P2Se5 (Fdd2, No. 43), under biaxial strain of +2.4% in the (100) plane, other dimensions fixed / PBEsol / mh* (harmonic average over directions): 0.698 m0 / strain energy: 1.005 meV/atom / half-trace of the in-plane stress tensor (compression negative): 0.487 GPa
KAuS (Cmcm), -0.8% uniaxial strain along [001] / AM05 / mh* (harmonic average over directions): 0.871 m0
ordered LiTa0.5Nb0.5O3 (R3, No. 146), +1.6% [0001] uniaxial strain, lateral dimensions fixed / PBE / mh* (harmonic average over directions): 1.862 m0 / strain energy: 1.722 meV/atom / stress along the uniaxial loading direction (positive for tension): 3.629 GPa
SrMgS2 (R-3m, No. 166) / PBE / mh* (harmonic average over directions): 0.477 m0 / G_VRH: 33.05 GPa / Young's modulus E in the Hill approximation: 83.57 GPa / C11: 98.02 GPa / C12: 40.80 GPa
YSnSbS4, two-dimensional crystal, using the ScSnSbS4 cell parameters / r²SCAN / mh* (harmonic average over directions): 0.351 m0
ordered ScIn0.5Ga0.5O3 (Cm, No. 8), uniaxial strain ε = -1.5% along [010] / r²SCAN / mh* (harmonic average over directions): 2.401 m0
ordered Ga0.75Al0.25N (P3m1, No. 156), -0.5% equibiaxial strain in (0001) / LDA / mh* (harmonic average over directions): 0.561 m0 / strain energy: 0.851 meV/atom / half-trace of the in-plane stress tensor (compression negative): -2.350 GPa
ordered WS1.25Se0.75 (P3m1, No. 156) / GFN1-xTB (tight binding) / mh* (harmonic average over directions): 0.734 m0
HfGeSi2O8 (Pm, No. 6), +3% equibiaxial strain in (010) / PBE / mh* (harmonic average over directions): 1.817 m0
ordered LiCl0.8Br0.2 (I4/mmm, No. 139) / PBE+D3(BJ) / mh* (harmonic average over directions): 0.969 m0
delafossite CuRhO2 (R-3m, No. 166), uniaxial strain ε = -0.8% along [1-100] / GLLB-SC (remark: doubtful) / mh* (harmonic average over directions): 2.095 m0
PbZnSSe (R3m, No. 160) / LDA (remark: doubtful) / mh* (harmonic average over directions): 0.613 m0